When the W₂Mo(101̄0) surface in P3̄m1, #164 (15.4 Å thick film) is calculated with SevenNet-0 (machine-learned potential), the surface energy is 4.35 J/m².
We ran r²SCAN+D3(BJ) on a sheet of ZrSSe in C2/m (2 layers) and found that its cleavage energy is 0.35 J/m².